compound & symmetry & case & functional & remark & γ$_{surf}$ [J/m^2] \\
\hline
CoPTe & Pmn21 & (100) surface, 3.6 Å film & PET-OMat-S (machine-learned potential) & - & 0.72 \\
CoAl & P3m1 & (11-20) face, 6.7 Å slab & EAM (force field) & - & 2.48 \\
hcp Ca & - & (0001) face, 19.2 Å slab & hybrid DFT (HSE06) & doubtful: it includes the strain energy of another functional's geometry & 0.47 \\
Sr$_{2}$Pd$_{4}$As$_{3}$ & I-4m2 & (100) face, 4.3 Å slab & hybrid DFT (HSE06) & doubtful: it includes the strain energy of another functional's geometry & 1.02 \\
Sc$_{3}$RhAl$_{3}$Sn$_{2}$ & P-62m & (10-10) face, 18.0 Å slab & DFT (PBEsol) & - & 1.21 \\
Y$_{6}$AsN$_{2}$S$_{2}$ & C2/m & (110) face, 5.3 Å slab & DFT (PBEsol) & - & 1.21 \\
RaPo & Fm-3m & (001) face, 14.6 Å slab & PET-MAD-S 1.6 (machine-learned potential) & - & 0.27 \\
LiC2HO2 & P-1 & (010) surface, 9.4 Å film & DFT-LDA & doubtful: it includes the strain energy of another functional's geometry & 0.34 \\
Pd$_{2}$NiTe$_{2}$ & Ibam & (010) face, 11.3 Å slab & r²SCAN+rVV10 & - & 0.41 \\
Sc$_{2}$InSe & R-3m & (11-20) face, 5.4 Å slab & mBEEF & doubtful: it includes the strain energy of another functional's geometry & 0.98 \\
Ba$_{2}$TaS$_{2}$Se$_{2}$ & I4/mmm & (001) face, 16.1 Å slab & PET-OMat-S (machine-learned potential) & - & 0.23 \\
In$_{3}$AsS$_{3}$ & Cm & (010) face, 8.1 Å slab & DFT-LDA & doubtful: it includes the strain energy of another functional's geometry & 0.44 \\